Calculated properties

SiC (P63mc), W on Si's site at the C core of the basal 30° Shockley partial, 4H polytype, Burgers vector 1/3⟨1-100⟩, line along ⟨11-20⟩, glide plane (0001), core structure: glide set, with its core atoms paired along the line, one defect per 12.3 Å of line | r2SCAN | shortest interatomic distance to W at the core in charge state 0 1.83 Å | Löwdin charge on W at the dislocation core in charge state 0 1.24 e | lowest-energy site to core center distance (q = 0) 1.6 Å | excess Voronoi volume, in the undecorated dislocation core, of the lowest-energy site for defect charge 0 1.2 %
isolated W atom dissolved in a-SiOₓ of composition x = 1.5, for q = +1, averaged over cells with only the lowest-energy site of each counted | r2SCAN (remark: this method missed its lab check; the glass is a bond-switching model) | NN distance around W 2.09 Å